## amorphous Si68Mg32 oxynitride with 48% N
r²SCAN+rVV10 results
remark: a learned potential made the glass
ρ: 2.902 g/cm³
E: 161.604 GPa
⟨CN_cation⟩: 4.283
average bond length: 1.841 Å
formation energy per atom (E_form): -2.034 eV atom⁻¹

## melt-quenched amorphous Sn0.64Ga0.36O1.82
r²SCAN+rVV10 results
remark: a learned potential made the glass
ρ: 6.189 g/cm³
E: 128.632 GPa
⟨CN_cation⟩: 5.472
average bond length: 2.017 Å
formation energy per atom (E_form): -1.823 eV atom⁻¹

## melt-quenched amorphous Zn0.55Al0.26In0.13Si0.06O1.255
r²SCAN+rVV10 results
remark: a learned potential made the glass
ρ: 4.830 g/cm³
E: 100.249 GPa
⟨CN_cation⟩: 4.373
average bond length: 1.939 Å
formation energy per atom (E_form): -2.168 eV atom⁻¹

## melt-quenched amorphous Si0.89Y0.11O1.945
r²SCAN+rVV10 results
remark: a learned potential made the glass; the cells have voids
ρ: 2.54 g/cm³

## a-Fe77Si12Zr11
r²SCAN results
remark: a learned potential made the glass
ρ: 7.13 g/cm³

## melt-quenched amorphous S84Sb10Si6
a learned potential results
ρ: 2.411 g/cm³
atomic number density ρ_0: 35.595 atoms/nm³

## amorphous Si70Y25Sr5 oxide
a learned potential results
ρ: 3.103 g/cm³
atomic number density ρ_0: 69.934 atoms/nm³
⟨CN_cation⟩: 4.739

## melt-quenched amorphous Ge17Sb8Te75
r²SCAN+rVV10 results
remark: a learned potential made the glass
ρ: 5.62 g/cm³